DFT results

1. rhombohedral barium titanate, substitutional gallium on the titanium site (Ga_Ti): HSE closest gallium–oxygen distance, charge state +1 1.86 Å, Ga off-site displacement, q = +1 0.21 Å, closest gallium–oxygen distance, charge state -1 1.99 Å, Ga off-site displacement, q = -1 0.06 Å